Computed values

[optB88-vdW//rev-vdW-DF2] splitting of surface-bound N2H4 into surface-bound NH2NH and H on the rhodium (111) surface already carrying 1.9 ethylcyclopentadienyl ligands per square nanometer, 1.57 nm² surface supercell (remark: the same calculation in rev-vdW-DF2 missed its lab check on clean surfaces' barriers): ETS − EIS, with the adsorbed reactant as initial state = 0.88 eV, reverse Ea relative to isolated adsorbed products = 1.06 eV
[LAK on r2SCAN geometries] amorphous ternary oxide containing indium and gallium in a mole ratio of 2 to 1, In atom (bonded to 5 O; 2.84 Å from the defect) at interstitial H (charge +1; as a hydroxyl; nearest metals Ga at 2.5 Å, In at 2.7 Å, In at 2.8 Å, Ga at 3.1 Å and In at 3.1 Å) (remark: such values missed their lab check, which had only other elements; a learned potential made the glass; includes a lasting rearrangement of the glass): ¹¹⁵In quadrupolar coupling constant C_Q = -219 MHz